Calculated properties

* SiCl4 adsorbed on bare α-quartz SiO2(0001), closed by siloxane bridges, coverage 0.70 per nm², intact: HSE06-D3//r²SCAN+rVV10 (remark: not checked against measurements) binding energy to the surface (negative if bound) -0.46 eV